Simulation summary

At the r2SCAN meta-GGA level, SrNi3B (Imma) (remark: metallic, and in good metals electrons carry most of the heat) shows a ratio of bulk to shear moduli (K/G) of 2.10, a longitudinal sound velocity vL of 5.28 km s⁻¹, a transverse speed of sound of 2.85 km s⁻¹, a mean sound velocity vm of 3.18 km s⁻¹, a θD of 387 K and a glass limit of κ_lat of 1.0 W/m·K.
According to r2SCAN meta-GGA, Ca3CuAu6Ge4 (Imm2) (remark: metallic, and in good metals electrons carry most of the heat) has a ratio of bulk to shear moduli (K/G) of 3.37, a longitudinal sound velocity vL of 3.46 km s⁻¹, a transverse speed of sound of 1.60 km s⁻¹, a mean sound velocity vm of 1.80 km s⁻¹, a θD of 199 K and a glass limit of κ_lat of 0.51 W/m·K.
According to r2SCAN meta-GGA, ScAu6In (C2/m) (remark: metallic, and in good metals electrons carry most of the heat) has a ratio of bulk to shear moduli (K/G) of 4.75, a longitudinal sound velocity vL of 3.28 km s⁻¹, a transverse speed of sound of 1.33 km s⁻¹, a mean sound velocity vm of 1.51 km s⁻¹, a θD of 171 K and a glass limit of κ_lat of 0.48 W/m·K.
At the r2SCAN meta-GGA level, SrCo2B2 (I4/mmm) (remark: metallic, and in good metals electrons carry most of the heat) shows a ratio of bulk to shear moduli (K/G) of 1.46, a longitudinal sound velocity vL of 6.17 km s⁻¹, a transverse speed of sound of 3.69 km s⁻¹, a mean sound velocity vm of 4.08 km s⁻¹, a θD of 509 K and a glass limit of κ_lat of 1.3 W/m·K.
At the r²SCAN+U level, Co3In2O8 (C2/m) shows a ratio of bulk to shear moduli (K/G) of 2.63, a longitudinal sound velocity vL of 6.78 km s⁻¹, a transverse speed of sound of 3.41 km s⁻¹, a mean sound velocity vm of 3.82 km s⁻¹, a θD of 521 K and a glass limit of κ_lat of 1.6 W/m·K.
According to r2SCAN meta-GGA, Hf3TaB4 (Pm) (remark: metallic, and in good metals electrons carry most of the heat) has a ratio of bulk to shear moduli (K/G) of 1.19, a longitudinal sound velocity vL of 6.11 km s⁻¹, a transverse speed of sound of 3.84 km s⁻¹, a mean sound velocity vm of 4.23 km s⁻¹, a θD of 544 K and a glass limit of κ_lat of 1.4 W/m·K.
At the r²SCAN+U level, CaTi11O20 (P-1) shows a ratio of bulk to shear moduli (K/G) of 2.06, a longitudinal sound velocity vL of 7.61 km s⁻¹, a transverse speed of sound of 4.13 km s⁻¹, a mean sound velocity vm of 4.61 km s⁻¹, a θD of 615 K and a glass limit of κ_lat of 1.8 W/m·K.
At the r2SCAN meta-GGA level, WNiPt (Imm2) (remark: metallic, and in good metals electrons carry most of the heat) shows a ratio of bulk to shear moduli (K/G) of 2.36, a longitudinal sound velocity vL of 5.13 km s⁻¹, a transverse speed of sound of 2.67 km s⁻¹, a mean sound velocity vm of 2.99 km s⁻¹, a θD of 372 K and a glass limit of κ_lat of 1.0 W/m·K.
At the r2SCAN meta-GGA level, Sc2Ag3Au (P4mm) (remark: metallic, and in good metals electrons carry most of the heat) shows a ratio of bulk to shear moduli (K/G) of 2.42, a longitudinal sound velocity vL of 4.24 km s⁻¹, a transverse speed of sound of 2.19 km s⁻¹, a mean sound velocity vm of 2.45 km s⁻¹, a θD of 276 K and a glass limit of κ_lat of 0.69 W/m·K.
At the r2SCAN meta-GGA level, RbLaW2O8 (rubidium lanthanum tungstate) (C2/m) shows a ratio of bulk to shear moduli (K/G) of 2.51, a longitudinal sound velocity vL of 4.59 km s⁻¹, a transverse speed of sound of 2.34 km s⁻¹, a mean sound velocity vm of 2.62 km s⁻¹, a θD of 319 K and a glass limit of κ_lat of 0.86 W/m·K.
At the r2SCAN meta-GGA level, Ca2La3Pt2 (C2/m) (remark: metallic, and in good metals electrons carry most of the heat) shows a ratio of bulk to shear moduli (K/G) of 1.88, a longitudinal sound velocity vL of 3.01 km s⁻¹, a transverse speed of sound of 1.68 km s⁻¹, a mean sound velocity vm of 1.87 km s⁻¹, a θD of 176 K and a glass limit of κ_lat of 0.35 W/m·K.
According to r2SCAN meta-GGA, CuPdF4 (Pc) has a ratio of bulk to shear moduli (K/G) of 3.47, a longitudinal sound velocity vL of 4.61 km s⁻¹, a transverse speed of sound of 2.10 km s⁻¹, a mean sound velocity vm of 2.37 km s⁻¹, a θD of 303 K and a glass limit of κ_lat of 0.91 W/m·K.
According to r2SCAN meta-GGA, InAl2F9 (P321) has a ratio of bulk to shear moduli (K/G) of 0.63, a longitudinal sound velocity vL of 4.67 km s⁻¹, a transverse speed of sound of 3.34 km s⁻¹, a mean sound velocity vm of 3.61 km s⁻¹, a θD of 467 K and a glass limit of κ_lat of 1.2 W/m·K.
According to r2SCAN meta-GGA, LiZrIrSn (F-43m) has a ratio of bulk to shear moduli (K/G) of 1.90, a longitudinal sound velocity vL of 5.03 km s⁻¹, a transverse speed of sound of 2.79 km s⁻¹, a mean sound velocity vm of 3.11 km s⁻¹, a θD of 361 K and a glass limit of κ_lat of 0.90 W/m·K.
According to r2SCAN meta-GGA, Y2CrO6 (I-42m) has a ratio of bulk to shear moduli (K/G) of 5.14, a longitudinal sound velocity vL of 6.15 km s⁻¹, a transverse speed of sound of 2.42 km s⁻¹, a mean sound velocity vm of 2.74 km s⁻¹, a θD of 342 K and a glass limit of κ_lat of 1.1 W/m·K.
According to r2SCAN meta-GGA, YZrPt6 (P4/mmm) (remark: metallic, and in good metals electrons carry most of the heat) has a ratio of bulk to shear moduli (K/G) of 2.33, a longitudinal sound velocity vL of 4.43 km s⁻¹, a transverse speed of sound of 2.32 km s⁻¹, a mean sound velocity vm of 2.59 km s⁻¹, a θD of 302 K and a glass limit of κ_lat of 0.77 W/m·K.